First-principles data

| Formula | Case | Theory | Remark | r_min from S to the host [angstrom] | First-shell coordination number of S |
|---|---|---|---|---|---|
| one additional S atom incorporated in an amorphous Ti42Si8N50 matrix | energetically preferred site, mean of the cells | r2SCAN meta-GGA | a most stable site has a host atom moved to another place, and a lower one may have been missed; a learned potential made the glass | 2.30 | 4 |